First-principles data

Task: estimate the DFT-PBEsol result for Hf2NbO6 (space group P-3m1) (+0.75% uniaxial strain along [1-100]).
Answer: mean transverse strain ε$_{trans}$ -0.290 %

Task: estimate the DFT-PBE result for MgSnSeTe (space group P4/mmm) (-0.75% uniaxial deformation along [110]).
Answer: mean transverse strain ε$_{trans}$ 0.119 %